Calculated properties

compound	symmetry	theory	result
K2FeF5	Pnma	r2SCAN+U	mean K Bader volume 18.8 Å³; mean Fe Bader volume 7.2 Å³; mean F Bader volume 14.9 Å³
BaPtGe2Si	I4mm	DFT-r2SCAN	cell volume per atom 21 Å3/atom
Bi10Te3	R-3m	r2SCAN+rVV10	mean atoms-in-molecules (AIM) charge on Bi 0.16 e; mean atoms-in-molecules (AIM) charge on Te -0.54 e
RbNa2NpBr6	R3	r2SCAN+rVV10	calculated E_g 1.9 eV
Y3Co2In	P4/mmm	DFT-r2SCAN	DOS at the Fermi level 0.44 per eV per atom
UPb3	Pm-3m	DFT-r2SCAN	400–700 nm absorption cross section per volume of a sphere in water in the small-particle limit 14 μm²/μm³; 700–1350 nm absorption cross section per volume of a sphere in water in the small-particle limit 3.2 μm²/μm³
Pd9PtSb2	P4/mmm	DFT-r2SCAN	plasma frequency 2.90 eV; r.m.s. Fermi speed 3.04 ×10⁵ m/s; ρλ 19.9 ×10⁻¹⁶ Ω m²; smallest principal plasma frequency 2.78 eV; max. plasma freq. 3.13 eV; resistivity scaling figure of merit ρλ for the best axis 17.3 ×10⁻¹⁶ Ω m²
Mg2Al3VS8	R-3m	DFT-r2SCAN	cell volume per atom 19 Å3/atom